Calculated properties

r²SCAN run on Sr2NiPtAl4 (Amm2, orthorhombic) finished: average volume per atom = 21.6 Å³/atom
r2SCAN+rVV10 run on C30H28CuN8O6S2 (P-1, triclinic) finished: average volume per atom = 10.1 Å³/atom
r²SCAN run on CaPd3Ge (P4mm, tetragonal) finished: average volume per atom = 18.5 Å³/atom
r²SCAN run on LaAc(AsO4)2 (I-4m2, tetragonal) finished: average volume per atom = 15.6 Å³/atom